Computed values

Li8Pb3 in C2/m, cadmium substitutional on lead (Cd_Pb) (14-fold site), sublattice concentration 1/9 / DFT (r2SCAN) / DOS within ~0.4 eV of E_F 0.247 states/eV per atom
MoNi5 in F-43m, vanadium substitutional on molybdenum, V doping level: 25% / WC / DOS within ~0.4 eV of E_F 1.008 states/eV per atom
4Hc-TaSe2 in P63mc, W substituting for Ta (site 1 of 2), 1 in 12 / rVV10 / DOS within ~0.4 eV of E_F 0.674 states/eV per atom
CrPt2Al in P4/mmm / r²SCAN-L / DOS within ~0.4 eV of E_F 0.526 states/eV per atom / spin polarization around the Fermi energy 36.00 % / maximum atom-resolved spin moment 3.332 Bohr magnetons